Calculated properties

formula & system & functional & remark & ΔE$_B$(O 1s, initial state) with respect to the pristine-film O average [eV] & initial-state ΔBE(O 1s) vs. the same atom without the defect [eV] \\
\hline
non-crystalline InGaZnO$_4$ & O atom (bonded to 2 In, 1 Ga and 1 Zn; 3.20 Å from the defect) at an O vacancy (charge 0; the missing O was bonded to 1 In, 1 Ga and 2 Zn; nearest metals Ga at 1.8 Å, In at 2.3 Å, Zn at 2.5 Å, Zn at 2.5 Å and Zn at 3.2 Å) & DFT-r2SCAN & not checked against measurements; a learned potential made the glass; with the core hole its sign may differ & 0.33 & 0.06 \\